Calculations on N on P's site next to interstitial H in zinc-blende GaP (F-43m) (charge 0, C3v symmetry) with PBEsol at r2SCAN's lattice yield a bond length N-H (at the defect, 64-site cell, one k-point) of 1.059 Å.
Calculations on yttrium diffusing by the vacancy mechanism in IrSi (No. 62) (substitutional on the Ir site, paired with an Ir vacancy, b < a < c setting, chemical potentials limited by the elemental phases or spontaneous vacancy formation, competing compounds neglected) with RPBE on r2SCAN geometries (remark: the same calculation in r2SCAN missed its lab check; the whole cell distorts, so it may depend on the cell's size; an upper bound; diffusion in real samples may be far faster) yield an activation energy of diffusion with equilibrium vacancies (Ir-rich) of 3.21 eV and an activation energy of diffusion with equilibrium vacancies (Si-rich) of 1.88 eV.
Calculations on atomic Cl adsorbed on Si-terminated CoSi2(111) precovered with 2.7 Me-amd per nm² (1.49 nm² cell, Me-amd: N,N'-dimethylacetamidinate) with optB88-vdW//rev-vdW-DF2 (remark: the same calculation in rev-vdW-DF2 missed its lab check on clean surfaces; the layer rearranges into a lower form than its reference; the layer has a lower arrangement that the search missed; the clean surface's cell may differ in width) yield a change in adsorption energy from the clean surface (positive if weaker) of -0.61 eV.
Calculations on Si-terminated C49-TiSi2(021) with subsurface interstitial H (axes a < c < b, the most weakly bound atom of an adsorbed layer of 9.8 H atoms/nm² (8 per cell), with the others left on the surface, most stable site 2.37 to 4.73 Å deep) with BEEF-vdW on rescaled rev-vdW-DF2 geometries (remark: the same calculation in rev-vdW-DF2 missed its lab check on pure metals; the real surface would probably be partly covered by its own adatoms; metastable, as a structure with another adatom moved lies lower) yield an energy relative to H on the surface of 1.29 eV.
With HSE06, we obtain for the point defect Ru_i in 4H-SiC (spin magnetic moments of 1 and 0 μB in charge states +1 and 0, respectively, metastable in charge state 0) (remark: one charge is never the lowest (negative U); a lower electronic state was found; the carrier changes its orbital on the way; from an extrapolated curve; such barriers missed their lab check, and real ones can be far lower) a classical capture barrier from the configuration-coordinate curves (electron capture at charge +1) of 0.02 eV.
With DD-PBE0 on HSE06 geometries, we obtain for a La_Hf-W_Hf pair in monoclinic HfO2 (No. 14) (charge -2, spin 3/2, about C1 symmetry, nucleus: W with 6 O at 2.03 to 2.20 Å, part of the defect and with the most spin) a net spin on the atom (in its Voronoi cell) of 2.223 electrons.
Calculations on the aqueous cleavage of the Si-Si bond of Si(SiH3)3-SiH3 (a cluster model of silicon) by water (helped by NH3) (3 further explicit waters, etchant at 1 mol/L, associative path) with r2SCAN-D4/SMD//B3LYP-D4 (remark: this method missed its lab check; in ωB97M-V/SMD it lies below a neighboring minimum, so is no barrier from that side) yield a Gibbs energy of the third transition state relative to the separated reactants (H transfer, 25 °C) of 82.1 kJ/mol.
Calculations on random substitution of aluminum by phosphorus in NiAl (No. 221) (mean over directions with stationary atoms, defect-to-lattice-site ratio 11.8:100, or 24% of the aluminum positions) with r2SCAN + Kubo-Greenwood on PBEsol geometries (remark: many defects may have changed form on relaxing; not fully relaxed) yield a residual resistivity of 68.3 μΩ cm and a residual resistivity per defect concentration of 5.8 μΩ cm per % of sites.
With HSE06 ΔSCF on r2SCAN+rVV10 geometries, we obtain for a C atom (in C4H10O2Sb; bonded to 3 H and C; one of 2 alike) of the adsorbed product of the step O-H* + Sb(OEt)3 → O-Sb(OEt)2* + EtOH on α-cristobalite SiO2(101) surface with 4.9 single silanol groups per nm² (surface coverage 0.61 nm⁻²) (remark: not checked against measurements; the product may have lower forms; less sure, as electrons probably drifted into a level that the hole pulls down) a core-level C 1s binding-energy shift (relative to C bonded to 3 H and C in gaseous Sb(OEt)3) of -0.42 eV.
Calculations on the gas-phase protolysis Ti(N(CH3)2)2Cl2 + CH3OH → Ti(N(CH3)2)2(CH3O)Cl + HCl with PBE0-D3(BJ)//ωB97X-D3(BJ) (remark: the same calculation in ωB97M-V missed its lab check on activation energies; the saddle lies below the separated products) yield an activation enthalpy at 298 K (from separated reactants, singlet path) of 8.7 kJ/mol.
With r2SCAN, we obtain for an extra F atom in amorphous Ta4N (in one cell, at the highest saddle of the easiest endless path, with nearby atoms Ta 1.99, Ta 2.02, Ta 2.07 Å away) (remark: a learned potential made the glass) an imaginary vibrational frequency of F in the fixed host (lowest of three modes) of 160 cm⁻¹, a vibrational frequency of F in the fixed host (middle of three modes) of 445 cm⁻¹ and a vibrational frequency of F in the fixed host (highest of three modes) of 647 cm⁻¹.
With RPBE//r2SCAN+rVV10, we obtain for the reaction Cr* + 3 F* + 3 Sn(acac)2(g) → Cr vacancy + Cr(acac)3(g) + 3 SnF(acac)(g) at a top Cr atom (originally bonded to 5 F) on CrF3(01-12) (5-fold-coordinated site) (simulation cell with a 1.27 nm² cross-section parallel to the surface) (remark: r2SCAN+rVV10 missed its lab check on which materials etch; includes a rearrangement of the surface; its electronic state is in doubt) an overall reaction energy per atom removed of 0.32 eV.
With r2SCAN with HSE06 band edges, we obtain for the point defect Pd_i in diamond (C) (optimal growth conditions for doping, Pd at 0 eV on a chemical-potential scale where the pure element is 0) (remark: a lower state may be missing; the defect may not keep this charge in a larger cell; an unsure finite-size correction; not checked against measurements) a formation energy with Fermi level at valence band top (charge +3) of 20.18 eV.
Calculations on substitutional Hf at a site 2.5 Å below the Mo(111) surface with rev-vdW-DF2 (remark: this method missed its lab check on pure metals) yield a substitution energy (Hf taken from solid Hf, Mo returned to solid Mo) of -0.06 eV and a segregation energy (from the like site 5.2 Å deep, negative if this site is favored) of 0.10 eV.
With RPBE, we obtain for Ni at the Al Σ3 (112)[1-10] symmetric tilt GB (fcc) (1 solute atom per 0.78 nm²) (remark: only its sign in r2SCAN was checked against measurements; may depend on the cell's size) a Rice-Wang change in the work of separation per solute atom (negative if embrittling) (solute left where the cleavage finds it) of 0.82 eV.
With PBEsol, we obtain for rock-salt SrO with 4 Be for Sr in 16 formula units (one quasi-random cell, stress-free, space group P1, pseudocubic axes a ≤ b ≤ c, single domain at 0 K and fixed strain) (remark: not checked against measurements) a permittivity between fields of ±1 MV/cm (along b) of 13.8, a polarization induced by 1 MV/cm (along b, in the stiffer sense) of 1.13 μC/cm², an energy density stored at 1 MV/cm (along b, in the stiffer sense) of 0.57 J/cm³, a polarization induced by 1 MV/cm (along b, in the softer sense) of 1.14 μC/cm² and an energy density stored at 1 MV/cm (along b, in the softer sense) of 0.57 J/cm³.
Calculations on Rh(Me-amd)(CO)2* → Rh(CH3NC(CH3)NCH2)(CO)2* + H* on Rh(111) with 23.5 B nm⁻² preadsorbed (1.57 nm² cell, Me-amd: N,N'-dimethylacetamidinate) with harmonic transition-state theory on rev-vdW-DF2 (remark: this method missed its lab check on clean surfaces' barriers; the surface itself rearranges; the layer rearranges into a lower form than its reference; an adsorbed state may be short-lived; the layer has a lower arrangement that the search missed; the search may have missed a lower arrangement of the layer) yield a log10 of the backward rate constant in s⁻¹ (300 °C, per site at unit coverages) of -3.0.
With binary-encounter-Bethe (BEB) theory on G0W0 levels//ωB97X-D3(BJ), we obtain for gaseous Sn(tBu)(NMe2) (name: (tert-butyl)(dimethylamido)tin) (remark: not checked against measurements) a total electron-impact ionization cross section at 50 eV of 24.8 Å², a total electron-impact ionization cross section at 70 eV of 25.6 Å², a total electron-impact ionization cross section at 100 eV of 24.4 Å², a total electron-impact ionization cross section at 200 eV of 18.8 Å², a total electron-impact ionization cross section at 500 eV of 10.8 Å² and a total electron-impact ionization cross section at 1000 eV of 6.48 Å².
Calculations on the aqueous conversion of [MoO2(C3H2O4)(C3H3O4)(OH)]²⁻ (distorted octahedral, singlet, ligand bound by 3 carboxyl O, protonated at carboxyl O) to [MoO2(C3H2O4)2]²⁻ (octahedral, singlet, ligand bound by 4 carboxyl O) (balanced by liquid water; ligand, in any protonation state: malonate) with ωB97M-V/SMD//B3LYP-D4 with no outer waters (remark: not checked against measurements) yield a standard Gibbs energy change at 25 °C of -8.8 kJ/mol.
With PBEsol on HSE06 geometries, we obtain for La on Hf's site next to Sc on Hf's site in HfZrO4 (Pc) (polar orthorhombic phase, Hf and Zr in alternate (001) planes, charge -1, spin 1/2, about C1 symmetry, nucleus: Zr with 7 O at 2.03 to 2.30 Å, 3.96 Å from the atom with the most spin) (remark: this charge is never the stable one; the isotropic part lacks core polarization) an axial ⁹¹Zr hyperfine coupling b (A∥ = a + 2b) of -5.99 MHz.
With r2SCAN+rVV10, we obtain for polar orthorhombic (Pca21) Hf0.5Zr0.5O2 with Al on 6.25% of the cation sites and Cl on 3.12% of the anion sites (zero external stress, single Hf15Zr15Al2O62Cl2 SQS cell, concerted ferroelectric switching by O migration across the cation layers via Pbcm) (remark: not checked against measurements) a switching barrier of 132.3 meV per formula unit, an energy of the reversed state relative to the start, with the dopants left in place of 0.5 meV per formula unit and a spontaneous polarization (half the charge switched along c) of 73.7 μC/cm².
With HSE06 on r2SCAN geometries, we obtain for a Zn atom (bonded to 4 O; 3.14 Å from the defect) at an O vacancy (charge 0; the missing O was bonded to 3 Ga; nearest metals Ga at 1.2 Å, Ga at 1.7 Å, Ga at 3.0 Å, Zn at 3.1 Å and Ga at 3.5 Å) in amorphous InGaZnO_x (In/Ga/Zn molar ratio 1/4/1) (remark: such values missed their lab check; a learned potential made the glass) a quadrupole coupling C_Q of ⁶⁷Zn of -34.5 MHz.
With PBEsol ΔSCF on r2SCAN geometries, we obtain for a Ga_Mg-Li_Mg pair in rock-salt MgO (charge 0, atom: O with 1 Ga at 1.99 Å, 4 Mg at 2.06 to 2.17 Å and 1 Li at 2.19 Å, 2.0 Å from the defect) (remark: such values missed their lab check) a core-level O 1s binding-energy shift (relative to the perfect crystal) of 0.08 eV.
Calculations on a self-supporting film (orientation (100), thickness 1.1 nm) of CoSi (No. 198) (20 atomic layers, Co/Si termination on both surfaces, each cut 0.87 Å above the next Co/Si layer, ordered Cl adlayer on the top surface at 5.2 atoms/nm², T = 300 K, transport along the higher-conductance in-plane <100> direction) with r2SCAN (remark: not checked against measurements; magnetic here, unlike the bulk, perhaps spuriously; functionals differ widely on its moments) yield a ballistic conductance per width (Fermi level shifted by -0.2 eV) of 3.53 G₀/nm, a ballistic conductance per width (Fermi level shifted by -0.1 eV) of 3.16 G₀/nm, a ballistic conductance per width (Fermi level shifted by +0.1 eV) of 3.18 G₀/nm and a ballistic conductance per width (Fermi level shifted by +0.2 eV) of 3.11 G₀/nm.
Calculations on an additional O atom in a-Ru80P20 (in one cell, at the highest saddle of the easiest endless path, with nearby atoms Ru 1.98, Ru 1.98, Ru 1.98, Ru 2.02, Ru 2.41 Å away, without zero-point energy) with RPBE on rescaled r2SCAN geometries (remark: not checked against measurements; for H in metallic glasses such barriers are mostly above the measured ones; a learned potential made the glass) yield an activation energy of permeation (per atom, from triplet O2 gas) of 1.07 eV and an activation energy of diffusion of 1.41 eV.
Calculations on a complex of added H and an N dangling bond (two Si nearest neighbors) in the vicinity of the Si3N4/Si(001) interface (in the amorphous Si3N4, 3.3 Å away from interface 2) with r2SCAN (remark: one site in one model; a lower structure may be missing; not checked against measurements) yield a passivation reaction energy (negative if exothermic) exchanging atoms with H2 molecules (Fermi level at mid-gap of Si) of -1.50 eV.
With r2SCAN, we obtain for a metal with a share of the trapped electrons at an O vacancy holding one H (charge -1; with two electrons trapped on metals) in a-InGaZnO4 (cooling rate 270 K/ps) (remark: such values missed their lab check; a learned potential made the glass; most sites may ionize in a larger cell; most sites include a lasting rearrangement of the glass; most sites are probably less stable than at charge +1) a size of the quadrupole coupling C_Q of ⁶⁷Zn (mean over 11 sites where that is Zn) of 22.7 MHz, a size of the quadrupole coupling C_Q of ⁶⁷Zn (lowest of 11 sites where that is Zn) of 14.8 MHz, a size of the quadrupole coupling C_Q of ⁶⁷Zn (highest of 11 sites where that is Zn) of 43.3 MHz and a scatter (1σ) of the size of the quadrupole coupling C_Q of ⁶⁷Zn (over 11 sites where that is Zn) of 9.0 MHz.
Calculations on oxidation of SiH2(SiH3)-H at its Si-H bond by CH3C(O)OOH with added HF in aqueous solution (cluster model of Si) (one-step oxidation by 1 molar preassociated etchant with 3 added explicit waters) with PBE0-D3(BJ)/SMD//B3LYP-D4 (remark: this method missed its lab check; another saddle is lower in this method) yield a Gibbs energy barrier at 25 °C (largest rise from the reactants or any minimum reached first) of 124.2 kJ/mol and a log10 of the Eyring rate per bond in s⁻¹ (25 °C, 1 mol/L of preassociated etchant) of -9.0.
Calculations on the reaction Ru(Me-amd)2(CO)2* → Ru(CH3NC(CH3)NCH2)(Me-amd)(CO)2* + H* on Ru(10-15) precovered with 10.6 B per nm² (1.69 nm² cell, Me-amd: N,N'-dimethylacetamidinate) with r2SCAN+rVV10//rev-vdW-DF2 (remark: the same calculation in rev-vdW-DF2 missed its lab check on clean surfaces' barriers; the surface itself rearranges; a bond is so stretched that an adsorbate may be little more than its pieces; the barrier may be far too high, as the path may not begin at the reactant's lowest pose; the search may have missed a lower arrangement of the layer) yield an activation barrier from the adsorbed reactant of 0.73 eV.
Calculations on the band of the Hf-N stretch of N bonded to two C and Hf (mixed with the rock of CH3 bonded to C; 2 modes per cell) at the reacting site after the step Hf(NEtMe)4 → Hf(NEtMe)3* + NEtMe* on p(2×2) asymmetric-dimer phase of bare Si(100) (cell covering 1.2 square nanometres) with PBEsol (remark: not checked against measurements; the product may have lower forms; rough, from few k-points) yield an infrared intensity (per cell, summed over both in-plane directions) of 74 km/mol.
Calculations on La solute in ScAl (No. 221) (element-rich limits at μi = μi(pure element) or where a vacancy formation energy reaches zero, other compounds neglected) with PBEsol on r2SCAN geometries (remark: the same calculation in r2SCAN missed its lab check; may not be converged with the cell's size; this route is in doubt) yield an equilibrium activation energy of diffusion by Sc vacancies, from its most stable site (Sc-rich) of 2.92 eV, an equilibrium activation energy of diffusion by Al vacancies, from its most stable site (Sc-rich) of 3.36 eV, an equilibrium activation energy of diffusion by Sc vacancies, from its most stable site (Al-rich) of 1.98 eV and an equilibrium activation energy of diffusion by Al vacancies, from its most stable site (Al-rich) of 6.16 eV.
Calculations on the aqueous cleavage of the Al-As bond of AlCl2(H2O)-AsH2 (a cluster model of AlAs) by HCl (3 further explicit waters, etchant at 1 mol/L, its parts already together, a path on which the metal first binds the new group) with ωB97M-V/SMD//B3LYP-D4 (remark: this method missed its lab check; the vibrations don't confirm a saddle; includes the metal's uptake of water; the metal may hold too few waters) yield an electronic energy of the third transition state relative to the separated reactants (Al-As breaks) of -109.5 kJ/mol.